Relaxed structures from a DFT study of the reaction O-H* + (O)2TaCl3* → (O)3TaCl2* + HCl (later ligand exchange; following O-H* + TaCl5 → O-TaCl4* + HCl and then O-H* + O-TaCl4* → (O)2TaCl3* + HCl; the grafted Ta is bonded to two O and one OH of the surface) on hydroxylated α-Al2O3(0001), with 15.3 bridging OH per nm²

They can include metastable forms, forms that only their symmetry keeps from distorting, and reference structures, such as a clean host or a free molecule. Many lattices were held, and may come from another functional. Learned potentials proposed many of the starting structures, and made any amorphous part.

A slab (49 Al, 3 Cl, 19 H, 84 O and 1 Ta atoms), relaxed in r2SCAN+rVV10 with the first 35 atoms held:
156
Lattice="12.5758 0 0 -6.2879 10.891 0 0 0 22.5" pbc="T T F"
Al 0.001 0 6
Al 8.085 1.556 6
Al 3.594 3.112 6
Al -0.897 4.668 6
Al 7.187 6.224 6
Al 2.696 7.78 6
Al -1.796 9.335 6
O 11.002 0.59 6.137
O 1.299 1.069 6.137
O 3.871 1.453 6.137
O 6.511 2.146 6.137
O 9.383 2.625 6.137
O -0.621 3.009 6.137
O 2.019 3.702 6.137
O 4.892 4.181 6.137
O 7.464 4.565 6.137
O -2.472 5.258 6.137
O 0.401 5.737 6.137
O 2.972 6.121 6.137
O 5.612 6.814 6.137
O -4.091 7.293 6.137
O -1.519 7.677 6.137
O 1.121 8.369 6.137
O 3.994 8.848 6.137
O 6.565 9.233 6.137
O -3.37 9.925 6.137
O -0.498 10.404 6.137
O 2.074 10.789 6.137
Al 5.391 1.038 7.002
Al 0.899 2.594 7.002
Al 8.984 4.149 7.002
Al 4.492 5.705 7.002
Al 0.001 7.261 7.002
Al -4.491 8.817 7.002
Al 3.594 10.373 7.002
Al 2.694 0.516 7.278
Al 10.778 2.073 7.279
Al 6.292 3.63 7.278
Al 1.797 5.188 7.274
Al -2.695 6.743 7.279
Al 5.392 8.3 7.28
Al 0.899 9.857 7.279
O 4.277 0.068 8.279
O 6.788 0.56 8.279
O 9.598 0.933 8.278
O -0.216 1.624 8.281
O 2.295 2.115 8.274
O 5.111 2.489 8.277
O 7.871 3.176 8.281
O 10.382 3.665 8.276
O 0.614 4.046 8.281
O 3.378 4.733 8.279
O 5.889 5.223 8.277
O 8.701 5.596 8.277
O -1.112 6.291 8.277
O 1.4 6.785 8.28
O 4.208 7.153 8.276
O 6.971 7.845 8.274
O -3.094 8.339 8.272
O -0.283 8.714 8.278
O 2.476 9.405 8.278
O 4.99 9.895 8.276
O -4.776 10.266 8.274
Al 3.601 3.104 9.133
Al -0.909 4.663 9.145
Al 8.088 1.554 9.158
Al 7.191 6.224 9.152
Al 2.7 7.791 9.152
Al -1.802 9.337 9.153
Al 6.289 10.885 9.156
Al 5.394 1.032 9.613
Al 0.889 2.575 9.602
Al 8.977 4.146 9.614
Al 4.509 5.707 9.598
Al -0.01 7.285 9.597
Al -4.496 8.818 9.608
Al 3.593 10.378 9.616
O 2.204 3.594 10.446
O 2.972 6.338 10.447
O 5.805 6.702 10.448
O -1.527 7.904 10.449
O 8.361 0.124 10.464
O 11.187 0.485 10.467
O 1.111 0.953 10.454
O 3.863 1.674 10.451
O 6.695 2.035 10.469
O 9.204 2.523 10.473
O -0.599 3.246 10.481
O 4.69 4.077 10.477
O 7.456 4.786 10.462
O -2.279 5.137 10.456
O 0.214 5.646 10.453
O 8.298 7.182 10.452
O 1.308 8.244 10.479
O 3.802 8.737 10.455
O 6.561 9.455 10.457
O -3.186 9.812 10.459
O -0.68 10.293 10.466
Al 1.794 5.193 11.212
Al 2.689 0.502 11.401
Al 10.791 2.081 11.409
Al 6.293 3.628 11.404
Al -2.705 6.738 11.372
Al 5.395 8.297 11.393
Al 0.905 9.853 11.397
Al 12.55 0.012 11.728
Al 8.068 1.578 11.731
Al 3.581 3.089 11.694
Al -0.898 4.699 11.728
Al 7.16 6.242 11.721
Al 2.685 7.801 11.743
Al -1.817 9.352 11.723
O 2.404 2.016 12.527
O 4.238 7.316 12.506
O 6.934 0.441 12.602
O 9.61 1.12 12.575
O -0.415 1.538 12.625
O 5.101 2.662 12.567
O 7.654 3.1 12.627
O -1.991 3.571 12.628
O 3.175 4.652 12.636
O 6.007 5.12 12.588
O 8.702 5.755 12.551
O -1.332 6.235 12.567
H -0.649 6.927 12.615
O 6.768 7.764 12.612
O -2.955 8.222 12.587
H 7.523 8.377 12.648
O -0.271 8.85 12.56
O 2.266 9.318 12.622
O 5.124 9.778 12.589
O -4.772 10.435 12.566
O -2.229 10.869 12.616
H 4.801 0.605 12.669
H 0.363 2.119 12.67
H 8.393 3.732 12.664
O 0.672 4.354 12.674
H 3.951 5.26 12.651
O 1.65 6.634 12.706
H 3.03 9.921 12.669
H -2.621 7.958 13.449
H 7.287 0.171 13.455
H 9.776 1.346 13.491
H 2.52 1.93 13.481
H 5.246 2.842 13.497
H -1.613 3.306 13.472
H 6.304 4.889 13.472
H 8.889 5.973 13.465
H 4.358 7.346 13.46
H -0.094 9.047 13.482
H 5.429 9.493 13.454
H -4.588 10.654 13.481
Ta 1.601 5.3 14.038
Cl 1.98 3.274 15.284
Cl 3.416 6.282 15.268
Cl -0.061 6.083 15.424

A slab (49 Al, 3 Cl, 19 H, 84 O and 1 Ta atoms), relaxed in r2SCAN+rVV10 with the first 35 atoms held:
156
Lattice="12.5758 0 0 -6.2879 10.891 0 0 0 22.5" pbc="T T F"
Al 0.001 0 6
Al 8.085 1.556 6
Al 3.594 3.112 6
Al -0.897 4.668 6
Al 7.187 6.224 6
Al 2.696 7.78 6
Al -1.796 9.335 6
O 11.002 0.59 6.137
O 1.299 1.069 6.137
O 3.871 1.453 6.137
O 6.511 2.146 6.137
O 9.383 2.625 6.137
O -0.621 3.009 6.137
O 2.019 3.702 6.137
O 4.892 4.181 6.137
O 7.464 4.565 6.137
O -2.472 5.258 6.137
O 0.401 5.737 6.137
O 2.972 6.121 6.137
O 5.612 6.814 6.137
O -4.091 7.293 6.137
O -1.519 7.677 6.137
O 1.121 8.369 6.137
O 3.994 8.848 6.137
O 6.565 9.233 6.137
O -3.37 9.925 6.137
O -0.498 10.404 6.137
O 2.074 10.788 6.137
Al 5.39 1.038 7.002
Al 0.899 2.594 7.002
Al 8.984 4.149 7.002
Al 4.492 5.705 7.002
Al 0.001 7.261 7.002
Al -4.49 8.817 7.002
Al 3.594 10.373 7.002
Al 2.694 0.516 7.279
Al 10.778 2.073 7.28
Al 6.292 3.63 7.278
Al 1.797 5.188 7.275
Al -2.696 6.743 7.279
Al 5.392 8.3 7.28
Al 0.899 9.857 7.279
O 4.277 0.069 8.279
O 6.787 0.56 8.278
O 9.598 0.933 8.279
O -0.216 1.624 8.281
O 2.295 2.116 8.274
O 5.111 2.489 8.277
O 7.87 3.177 8.282
O 10.382 3.665 8.276
O 0.614 4.047 8.281
O 3.378 4.732 8.28
O 5.889 5.223 8.277
O 8.701 5.597 8.277
O -1.112 6.291 8.278
O 1.4 6.785 8.28
O 4.208 7.153 8.276
O 6.971 7.845 8.275
O -3.094 8.339 8.272
O -0.283 8.713 8.278
O 2.476 9.405 8.278
O 4.989 9.895 8.276
O -4.776 10.267 8.274
Al 3.601 3.104 9.134
Al -0.909 4.663 9.146
Al 8.088 1.554 9.158
Al 7.191 6.223 9.152
Al 2.7 7.792 9.151
Al -1.803 9.337 9.153
Al 6.288 10.886 9.156
Al 5.394 1.032 9.613
Al 0.889 2.576 9.603
Al 8.977 4.146 9.615
Al 4.508 5.707 9.598
Al -0.01 7.285 9.597
Al -4.497 8.817 9.608
Al 3.593 10.378 9.616
O 3.862 1.674 10.45
O 2.203 3.595 10.449
O 2.973 6.34 10.447
O 5.804 6.702 10.449
O -1.528 7.904 10.448
O 8.359 0.124 10.463
O 11.188 0.485 10.466
O 1.111 0.953 10.453
O 6.694 2.036 10.469
O 9.203 2.522 10.473
O -0.599 3.246 10.482
O 4.689 4.077 10.478
O 7.454 4.786 10.462
O -2.279 5.137 10.455
O 0.213 5.645 10.453
O 8.297 7.182 10.452
O 1.308 8.244 10.478
O 3.802 8.738 10.455
O 6.56 9.455 10.457
O -3.187 9.811 10.458
O -0.681 10.293 10.465
Al 1.795 5.197 11.215
Al 2.689 0.502 11.4
Al 10.79 2.08 11.409
Al 6.292 3.627 11.404
Al -2.705 6.738 11.373
Al 5.395 8.297 11.392
Al 0.905 9.853 11.396
Al 12.55 0.012 11.728
Al 8.067 1.577 11.731
Al 3.581 3.089 11.694
Al -0.898 4.698 11.728
Al 7.159 6.243 11.721
Al 2.685 7.801 11.742
Al -1.817 9.352 11.722
O 2.404 2.015 12.528
O 4.238 7.316 12.506
O 6.934 0.441 12.602
O 9.61 1.119 12.574
O -0.415 1.538 12.624
O 5.101 2.66 12.566
O 7.653 3.1 12.627
O -1.993 3.571 12.627
O 3.177 4.651 12.639
O 6.003 5.12 12.588
O 8.701 5.755 12.55
O -1.332 6.234 12.567
H -0.649 6.925 12.617
O 6.766 7.764 12.613
O -2.956 8.222 12.587
H 7.522 8.376 12.65
O -0.272 8.85 12.559
O 2.265 9.318 12.622
O 5.123 9.779 12.588
O -4.772 10.435 12.565
O -2.229 10.869 12.615
H 4.801 0.604 12.669
H 0.362 2.12 12.669
H 8.394 3.73 12.664
O 0.672 4.353 12.677
H 3.959 5.253 12.655
O 1.651 6.631 12.702
H 3.03 9.92 12.667
H 7.284 0.173 13.457
H 9.779 1.336 13.492
H 2.523 1.926 13.481
H 5.248 2.839 13.496
H -1.619 3.308 13.474
H 6.302 4.887 13.472
H 8.891 5.968 13.465
H 4.359 7.351 13.46
H -2.625 7.961 13.45
H -0.094 9.049 13.481
H 5.429 9.493 13.454
H -4.587 10.65 13.481
Ta 1.604 5.299 14.038
Cl 1.989 3.277 15.287
Cl 3.417 6.29 15.268
Cl -0.058 6.086 15.422

A slab (49 Al, 3 Cl, 19 H, 84 O and 1 Ta atoms), relaxed in r2SCAN+rVV10 with the first 35 atoms held:
156
Lattice="12.5758 0 0 -6.2879 10.891 0 0 0 22.5" pbc="T T F"
Al 0.001 0 6
Al 8.085 1.556 6
Al 3.594 3.112 6
Al -0.897 4.668 6
Al 7.187 6.224 6
Al 2.696 7.78 6
Al -1.796 9.335 6
O 11.002 0.59 6.137
O 1.299 1.069 6.137
O 3.871 1.453 6.137
O 6.511 2.146 6.137
O 9.383 2.625 6.137
O -0.621 3.009 6.137
O 2.019 3.702 6.137
O 4.892 4.181 6.137
O 7.464 4.565 6.137
O -2.472 5.258 6.137
O 0.401 5.737 6.137
O 2.972 6.121 6.137
O 5.612 6.814 6.137
O -4.091 7.293 6.137
O -1.519 7.677 6.137
O 1.121 8.369 6.137
O 3.994 8.848 6.137
O 6.565 9.233 6.137
O -3.37 9.925 6.137
O -0.498 10.404 6.137
O 2.074 10.788 6.137
Al 5.39 1.038 7.002
Al 0.899 2.594 7.002
Al 8.984 4.149 7.002
Al 4.492 5.705 7.002
Al 0.001 7.261 7.002
Al -4.49 8.817 7.002
Al 3.594 10.373 7.002
Al 2.694 0.518 7.278
Al 10.78 2.075 7.281
Al 6.289 3.627 7.276
Al 1.795 5.187 7.277
Al -2.691 6.744 7.279
Al 5.39 8.303 7.278
Al 0.899 9.855 7.279
O 4.278 0.066 8.279
O 6.789 0.558 8.275
O 9.598 0.935 8.28
O -0.218 1.624 8.28
O 2.294 2.112 8.27
O 5.109 2.49 8.277
O 7.865 3.182 8.291
O 10.377 3.668 8.279
O 0.61 4.044 8.277
O 3.383 4.732 8.276
O 5.891 5.227 8.279
O 8.695 5.596 8.282
O -1.113 6.289 8.278
O 1.403 6.783 8.276
O 4.213 7.155 8.278
O 6.969 7.848 8.276
O -3.093 8.34 8.271
O -0.28 8.712 8.275
O 2.48 9.406 8.279
O 4.991 9.896 8.278
O -4.775 10.266 8.273
Al 3.592 3.1 9.144
Al 7.187 6.231 9.134
Al 0.001 0.001 9.157
Al 8.089 1.547 9.157
Al -0.906 4.664 9.158
Al 2.699 7.792 9.153
Al -1.794 9.331 9.154
Al 5.381 1.021 9.608
Al 0.885 2.58 9.607
Al 8.979 4.149 9.616
Al 4.499 5.711 9.591
Al 0.001 7.274 9.603
Al -4.486 8.834 9.602
Al 3.594 10.378 9.62
O 2.201 3.596 10.429
O 2.98 6.339 10.441
O 8.315 7.188 10.44
O -1.519 7.905 10.443
O 8.364 0.127 10.469
O 11.185 0.486 10.472
O 1.111 0.953 10.452
O 3.868 1.685 10.454
O 6.694 2.02 10.453
O 9.189 2.527 10.48
O -0.612 3.24 10.48
O 4.699 4.091 10.472
O 7.433 4.802 10.492
O -2.287 5.141 10.459
O 0.215 5.635 10.454
O 5.805 6.708 10.469
O 1.318 8.246 10.465
O 3.81 8.736 10.462
O 6.567 9.463 10.454
O -3.179 9.814 10.46
O -0.673 10.29 10.465
Al 1.805 5.187 11.248
Al 6.272 3.583 11.319
Al 2.701 0.509 11.407
Al 10.782 2.086 11.418
Al -2.673 6.742 11.371
Al 5.4 8.332 11.382
Al 0.918 9.847 11.4
Al -0.017 0.033 11.73
Al 8.061 1.593 11.741
Al 3.55 3.131 11.73
Al 7.223 6.307 11.68
Al 2.678 7.761 11.74
Al -1.803 9.351 11.727
Al -0.895 4.689 11.752
O 2.409 1.988 12.523
O 5.114 2.728 12.542
O 4.276 7.28 12.527
O 6.938 0.451 12.607
O 9.592 1.135 12.588
O -0.426 1.544 12.63
O 7.598 3.164 12.594
O -2.034 3.572 12.615
H 8.355 3.778 12.631
O 3.104 4.612 12.635
O 8.683 5.757 12.564
H 5.039 5.888 12.612
O -1.344 6.228 12.573
O 6.786 7.793 12.596
O -2.947 8.219 12.583
O -0.255 8.86 12.551
O 2.288 9.297 12.616
O 5.125 9.785 12.588
O -4.771 10.428 12.57
O -2.218 10.864 12.615
H 4.821 0.586 12.668
H 0.327 2.156 12.692
O 0.608 4.33 12.702
O 5.889 5.298 12.657
O 1.636 6.618 12.672
H -0.618 6.866 12.672
H 7.52 8.432 12.652
H 3.05 9.901 12.66
H -2.61 7.958 13.445
H 7.276 0.175 13.463
H 9.783 1.343 13.504
H 2.484 1.957 13.487
H 5.301 2.774 13.479
H -1.678 3.354 13.483
H 8.888 5.992 13.471
H 4.253 7.428 13.488
H -0.052 8.967 13.482
H 5.434 9.515 13.458
H -4.584 10.678 13.477
H 6.037 5.072 13.585
Ta 1.788 5.188 13.954
Cl 2.225 3.211 15.3
Cl 3.491 6.378 15.266
Cl 0.075 5.926 15.414

A slab (49 Al, 3 Cl, 19 H, 84 O and 1 Ta atoms), relaxed in r2SCAN+rVV10 with the first 35 atoms held:
156
Lattice="12.5758 0 0 -6.2879 10.891 0 0 0 22.5" pbc="T T F"
Al 0.001 0 6
Al 8.085 1.556 6
Al 3.594 3.112 6
Al -0.897 4.668 6
Al 7.187 6.224 6
Al 2.696 7.78 6
Al -1.796 9.335 6
O 11.002 0.59 6.137
O 1.299 1.069 6.137
O 3.871 1.453 6.137
O 6.511 2.146 6.137
O 9.383 2.625 6.137
O -0.621 3.009 6.137
O 2.019 3.702 6.137
O 4.892 4.181 6.137
O 7.464 4.565 6.137
O -2.472 5.258 6.137
O 0.401 5.737 6.137
O 2.972 6.121 6.137
O 5.612 6.814 6.137
O -4.091 7.293 6.137
O -1.519 7.677 6.137
O 1.121 8.369 6.137
O 3.994 8.848 6.137
O 6.565 9.233 6.137
O -3.37 9.925 6.137
O -0.498 10.404 6.137
O 2.074 10.788 6.137
Al 5.39 1.038 7.002
Al 0.899 2.594 7.002
Al 8.984 4.149 7.002
Al 4.492 5.705 7.002
Al 0.001 7.261 7.002
Al -4.49 8.817 7.002
Al 3.594 10.373 7.002
Al 2.694 0.518 7.278
Al 10.779 2.074 7.281
Al 6.289 3.628 7.276
Al 1.796 5.187 7.277
Al -2.691 6.744 7.279
Al 5.39 8.303 7.278
Al 0.899 9.855 7.279
O 4.278 0.066 8.28
O 6.788 0.558 8.274
O 9.598 0.934 8.279
O -0.218 1.624 8.28
O 2.294 2.112 8.27
O 5.109 2.49 8.277
O 7.865 3.182 8.291
O 10.377 3.667 8.279
O 0.61 4.044 8.277
O 3.383 4.732 8.277
O 5.891 5.227 8.279
O 8.695 5.596 8.281
O -1.113 6.289 8.277
O 1.403 6.783 8.277
O 4.212 7.155 8.278
O 6.969 7.848 8.276
O -3.093 8.34 8.271
O -0.28 8.711 8.275
O 2.48 9.406 8.279
O 4.991 9.896 8.278
O -4.775 10.266 8.273
Al 3.592 3.1 9.145
Al 7.187 6.231 9.133
Al 0 0.001 9.157
Al 8.089 1.547 9.157
Al -0.906 4.664 9.157
Al 2.698 7.791 9.154
Al -1.794 9.331 9.155
Al 5.381 1.021 9.608
Al 0.886 2.58 9.607
Al 8.979 4.149 9.616
Al 4.498 5.711 9.591
Al 0.001 7.273 9.603
Al -4.486 8.835 9.602
Al 3.594 10.378 9.62
O 2.201 3.596 10.43
O 2.979 6.339 10.442
O 8.315 7.188 10.439
O -1.52 7.904 10.443
O 8.364 0.126 10.469
O 11.185 0.487 10.472
O 1.111 0.953 10.452
O 3.868 1.684 10.454
O 6.694 2.02 10.452
O 9.188 2.527 10.48
O -0.612 3.24 10.479
O 4.699 4.091 10.472
O 7.434 4.802 10.491
O -2.287 5.141 10.459
O 0.215 5.635 10.454
O 5.805 6.709 10.469
O 1.318 8.245 10.465
O 3.811 8.736 10.462
O 6.567 9.463 10.454
O -3.179 9.814 10.46
O -0.673 10.29 10.465
Al 6.272 3.584 11.319
Al 1.804 5.187 11.25
Al 2.701 0.509 11.407
Al 10.782 2.085 11.418
Al -2.673 6.742 11.371
Al 5.4 8.332 11.382
Al 0.918 9.846 11.4
Al -0.016 0.033 11.73
Al 8.061 1.593 11.741
Al 3.551 3.13 11.73
Al 7.223 6.308 11.679
Al 2.678 7.76 11.741
Al -1.803 9.35 11.727
Al -0.895 4.689 11.751
O 2.41 1.987 12.522
O 5.115 2.728 12.542
O 4.277 7.28 12.528
O -0.255 8.86 12.55
O 6.937 0.451 12.606
O 9.592 1.134 12.587
O -0.427 1.544 12.629
O 7.6 3.164 12.593
O -2.034 3.571 12.615
H 8.357 3.777 12.631
O 3.103 4.608 12.638
O 8.683 5.757 12.563
H 5.039 5.886 12.61
O -1.345 6.227 12.573
O 6.786 7.793 12.595
O -2.947 8.218 12.582
O 2.288 9.296 12.617
O 5.125 9.785 12.588
O -4.771 10.428 12.57
O -2.218 10.863 12.615
H 4.82 0.585 12.67
H 0.325 2.157 12.693
O 0.607 4.332 12.703
O 5.891 5.299 12.654
O 1.637 6.617 12.672
H -0.619 6.865 12.672
H 7.521 8.432 12.651
H 3.048 9.902 12.66
H -2.612 7.959 13.445
H 7.272 0.175 13.464
H 9.783 1.341 13.503
H 2.476 1.956 13.487
H 5.304 2.777 13.479
H -1.678 3.354 13.483
H 8.888 5.991 13.47
H 4.258 7.428 13.489
H -0.05 8.961 13.481
H 5.435 9.518 13.458
H -4.584 10.676 13.477
H 6.043 5.078 13.583
Ta 1.789 5.186 13.956
Cl 2.167 3.198 15.301
Cl 3.512 6.344 15.269
Cl 0.085 5.958 15.41

A slab (49 Al, 3 Cl, 19 H, 84 O and 1 Ta atoms), relaxed in r2SCAN+rVV10 with the first 35 atoms held:
156
Lattice="12.5758 0 0 -6.2879 10.891 0 0 0 22.5" pbc="T T F"
Al 0.001 0 6
Al 8.085 1.556 6
Al 3.594 3.112 6
Al -0.897 4.668 6
Al 7.187 6.224 6
Al 2.696 7.78 6
Al -1.796 9.335 6
O 11.002 0.59 6.137
O 1.299 1.069 6.137
O 3.871 1.453 6.137
O 6.511 2.146 6.137
O 9.383 2.625 6.137
O -0.621 3.009 6.137
O 2.019 3.702 6.137
O 4.892 4.181 6.137
O 7.464 4.565 6.137
O -2.472 5.258 6.137
O 0.401 5.737 6.137
O 2.972 6.121 6.137
O 5.612 6.814 6.137
O -4.091 7.293 6.137
O -1.519 7.677 6.137
O 1.121 8.369 6.137
O 3.994 8.848 6.137
O 6.565 9.233 6.137
O -3.37 9.925 6.137
O -0.498 10.404 6.137
O 2.074 10.788 6.137
Al 5.39 1.038 7.002
Al 0.899 2.594 7.002
Al 8.984 4.149 7.002
Al 4.492 5.705 7.002
Al 0.001 7.261 7.002
Al -4.49 8.817 7.002
Al 3.594 10.373 7.002
Al 2.694 0.517 7.28
Al 10.776 2.073 7.282
Al 6.292 3.627 7.276
Al 1.796 5.188 7.272
Al -2.694 6.744 7.281
Al 5.393 8.301 7.275
Al 0.897 9.857 7.28
O 4.275 0.068 8.282
O 6.783 0.56 8.278
O 9.593 0.933 8.278
O -0.221 1.625 8.286
O 2.292 2.114 8.273
O 5.106 2.49 8.275
O 7.866 3.178 8.281
O 10.381 3.663 8.284
O 0.606 4.044 8.286
O 3.378 4.732 8.275
O 5.895 5.226 8.273
O 8.704 5.596 8.277
O -1.108 6.286 8.29
O 1.401 6.778 8.287
O 4.215 7.161 8.259
O 6.976 7.847 8.271
O -3.091 8.339 8.272
O -0.282 8.71 8.278
O 2.475 9.408 8.275
O 4.988 9.896 8.275
O -4.777 10.268 8.274
Al 3.599 3.101 9.136
Al 7.201 6.229 9.148
Al 2.711 7.803 9.142
Al 8.079 1.554 9.161
Al -0.914 4.658 9.164
Al -1.8 9.334 9.158
Al 6.284 10.882 9.157
Al 5.384 1.031 9.617
Al 0.872 2.571 9.604
Al 8.969 4.143 9.621
Al 4.538 5.709 9.57
Al -0.01 7.275 9.607
Al -4.494 8.822 9.608
Al 3.584 10.385 9.619
O 2.18 3.592 10.435
O 3.029 6.375 10.397
O 5.807 6.718 10.434
O 8.304 7.184 10.448
O 8.347 0.121 10.463
O 11.18 0.484 10.468
O 1.103 0.955 10.46
O 3.854 1.681 10.46
O 6.676 2.038 10.469
O 9.187 2.514 10.467
O -0.606 3.24 10.517
O 4.675 4.085 10.466
O 7.447 4.79 10.465
O -2.285 5.14 10.465
O 0.221 5.609 10.489
O -1.526 7.898 10.455
O 1.314 8.238 10.468
O 3.8 8.749 10.461
O 6.558 9.46 10.451
O -3.187 9.812 10.461
O -0.686 10.288 10.466
Al 1.883 5.246 11.103
Al 2.682 0.501 11.403
Al 10.76 2.065 11.418
Al 6.267 3.63 11.414
Al -2.704 6.746 11.39
Al 5.391 8.308 11.379
Al 0.901 9.846 11.401
Al 12.54 0.013 11.731
Al 8.04 1.583 11.736
Al 3.552 3.102 11.711
Al 7.175 6.25 11.709
Al 2.674 7.784 11.747
Al -1.816 9.356 11.732
Al -0.949 4.679 11.768
H 5.086 5.556 12.44
O 4.236 7.301 12.526
O 6.912 0.436 12.592
O 9.577 1.095 12.572
O -0.455 1.52 12.641
O 2.379 1.998 12.551
O 5.072 2.701 12.593
O 7.619 3.112 12.612
O 10.479 3.549 12.605
O 3.048 4.608 12.581
O 5.971 5.163 12.583
O 8.689 5.764 12.556
O -1.345 6.233 12.596
O 1.607 6.542 12.57
H -0.626 6.889 12.631
O 6.76 7.77 12.589
O -2.961 8.23 12.59
H 7.508 8.39 12.642
O -0.271 8.846 12.555
O 2.254 9.292 12.632
O 5.117 9.77 12.59
O -4.783 10.425 12.564
O -2.236 10.876 12.618
H 4.793 0.611 12.686
H 0.313 2.106 12.723
H 8.36 3.738 12.682
H 3.013 9.9 12.686
O 0.375 4.253 13.029
H 7.217 0.196 13.471
H 9.753 1.308 13.49
H 2.611 1.862 13.477
H 5.225 3.009 13.49
H -1.738 3.316 13.467
H 8.823 5.963 13.484
H 4.412 7.398 13.47
H -2.641 7.967 13.457
H -0.059 8.981 13.481
H 5.44 9.488 13.451
H -4.595 10.63 13.481
Ta 1.724 5.116 13.862
H 5.77 5.481 14.104
Cl 5.272 5.934 15.284
Cl 2.502 3.488 15.41
Cl 1.12 6.621 15.564

A slab (49 Al, 2 Cl, 18 H, 84 O and 1 Ta atoms), relaxed in r2SCAN+rVV10 with the first 35 atoms held:
154
Lattice="12.5758 0 0 -6.2879 10.891 0 0 0 22.5" pbc="T T F"
Al 0.001 0 6
Al 8.085 1.556 6
Al 3.594 3.112 6
Al -0.897 4.668 6
Al 7.187 6.224 6
Al 2.696 7.78 6
Al -1.796 9.335 6
O 11.002 0.59 6.137
O 1.299 1.069 6.137
O 3.871 1.453 6.137
O 6.511 2.146 6.137
O 9.383 2.625 6.137
O -0.621 3.009 6.137
O 2.019 3.702 6.137
O 4.892 4.181 6.137
O 7.464 4.565 6.137
O -2.472 5.258 6.137
O 0.401 5.737 6.137
O 2.972 6.121 6.137
O 5.612 6.814 6.137
O -4.091 7.293 6.137
O -1.519 7.677 6.137
O 1.121 8.369 6.137
O 3.994 8.848 6.137
O 6.565 9.233 6.137
O -3.37 9.925 6.137
O -0.498 10.404 6.137
O 2.074 10.788 6.137
Al 5.39 1.038 7.002
Al 0.899 2.594 7.002
Al 8.984 4.149 7.002
Al 4.492 5.705 7.002
Al 0.001 7.261 7.002
Al -4.49 8.817 7.002
Al 3.594 10.373 7.002
Al 2.696 0.518 7.278
Al 10.779 2.072 7.277
Al 6.289 3.631 7.28
Al 1.799 5.189 7.277
Al -2.695 6.744 7.278
Al 5.391 8.298 7.281
Al 0.898 9.856 7.28
O 4.275 0.068 8.277
O 6.788 0.561 8.274
O 9.601 0.933 8.276
O -0.214 1.619 8.279
O 2.296 2.114 8.274
O 5.107 2.488 8.275
O 7.872 3.179 8.279
O 10.383 3.673 8.276
O 0.617 4.043 8.272
O 3.372 4.736 8.286
O 5.888 5.226 8.275
O 8.702 5.599 8.279
O -1.115 6.292 8.273
O 1.398 6.784 8.279
O 4.203 7.151 8.285
O 6.972 7.844 8.278
O -3.091 8.337 8.276
O -0.282 8.71 8.281
O 2.479 9.403 8.28
O 4.991 9.893 8.274
O -4.772 10.264 8.275
Al 3.599 3.106 9.149
Al -0.891 4.674 9.118
Al 8.087 1.554 9.153
Al 7.185 6.222 9.151
Al 2.691 7.784 9.157
Al -1.796 9.338 9.154
Al 6.291 10.88 9.151
Al 5.389 1.039 9.611
Al 0.896 2.571 9.597
Al 8.976 4.149 9.607
Al 4.486 5.709 9.614
Al 0 7.276 9.612
Al -4.488 8.816 9.609
Al 3.592 10.373 9.608
O 8.362 0.131 10.454
O 11.192 0.472 10.463
O 1.116 0.951 10.457
O 3.866 1.682 10.461
O 6.696 2.04 10.463
O 9.204 2.523 10.463
O -0.619 3.224 10.451
O 2.185 3.576 10.456
O 4.699 4.074 10.457
O 7.463 4.79 10.461
O -2.286 5.155 10.466
O 0.213 5.639 10.451
O 2.947 6.35 10.485
O 5.8 6.7 10.46
O 8.302 7.187 10.465
O -1.52 7.886 10.468
O 1.312 8.26 10.475
O 3.815 8.74 10.457
O 6.568 9.452 10.456
O -3.179 9.806 10.464
O -0.682 10.297 10.451
Al 1.804 5.146 11.334
Al 2.705 0.515 11.395
Al 10.782 2.048 11.39
Al 6.286 3.631 11.394
Al -2.701 6.752 11.394
Al 5.404 8.296 11.393
Al 0.905 9.869 11.394
Al -0.949 4.63 11.647
Al 12.568 0.01 11.721
Al 8.066 1.585 11.723
Al 3.573 3.134 11.722
Al 7.166 6.24 11.72
Al 2.7 7.835 11.735
Al -1.803 9.352 11.723
O 4.234 7.324 12.544
O -0.251 8.907 12.543
O 6.93 0.464 12.594
O 9.608 1.095 12.563
O -0.408 1.536 12.617
O 2.406 2.023 12.574
O 5.104 2.668 12.569
O 7.661 3.103 12.622
O -2.026 3.525 12.602
O 3.133 4.669 12.569
O 6.037 5.114 12.598
H 3.857 5.315 12.637
O 8.712 5.771 12.568
O 6.775 7.763 12.62
O -2.899 8.2 12.621
H 7.525 8.382 12.649
O 2.293 9.363 12.604
O 5.148 9.778 12.594
H 3.036 9.991 12.633
O -4.754 10.427 12.558
O -2.223 10.878 12.614
H 4.818 0.602 12.66
H 0.374 2.112 12.673
H 8.407 3.726 12.66
O 0.559 4.487 12.655
O -1.309 6.151 12.688
O 1.629 6.807 12.806
H 7.268 0.178 13.447
H -1.6 3.251 13.421
H 6.396 4.842 13.447
H 9.771 1.342 13.474
H 2.677 1.822 13.474
H 5.27 2.892 13.485
H 8.847 6.055 13.474
H 4.374 7.488 13.478
H -2.512 7.993 13.482
H -0.156 9.104 13.48
H 5.487 9.507 13.451
H -4.563 10.626 13.476
Ta 0.246 6.085 13.728
Cl -0.601 7.727 15.299
Cl 0.67 4.725 15.601
